Computed values

formula  space group  functional  remark  result
FePt3Au2  C2/m, No. 12  DFT (PBEsol)  -  magnetic moment 0.6 μ_B/atom
HfIn2  Cmmm, No. 65  rMS-RPBEl  doubtful: it includes the strain energy of another functional's geometry  E_f -0.2 eV per atom